First-principles data

trigonal Ag1 Au6 In2 Pd1 (P3m1) was studied in r²SCAN+SOC, where its calculated Eg equals 0.0 eV.
Within DFT-PBEsol, lautite (CuAsS) is found to have a N(E) within ~0.4 eV of EF of 0.105 states/eV per atom.
cubic Br6 P1 Tl3 (Fm-3m) was studied in DFT (LDA), where its cell volume per atom equals 32 Å³/atom.
t-tellurium (uniaxial strain ∥ [1-100]: -4.5%, transverse dimensions constant) was studied in DFT (LDA), where its calculated Eg equals 0.0 eV. In the lab, unstrained Te (P3121) shows a band gap of 0.33 eV (0 K, direct).
Within DFT-PBEsol, a two-dimensional crystal of ZrSe2 (zirconium diselenide) is found to have a conduction band minimum below the vacuum level of 5.2 eV.
monoclinic O8 Pb1 Ru3 (C2/m) (uniaxial strain ε = -3% along [001]) was studied in GFN1-xTB (tight binding), where its cell volume per atom equals 12 Å³/atom.
tetragonal Ca1 Co1 Ni1 Sb2 (I-4m2) was studied in DFT-PBEsol, where its formation energy per atom equals -0.4 eV atom⁻¹.
Within DFT-PBE, ZrTiSi2 (Pmmm) is found to have a N(E) within ~0.2 eV of EF of 0.535 states/eV per atom and an avg. Fermi velocity vF of 4.339 10⁵ m/s.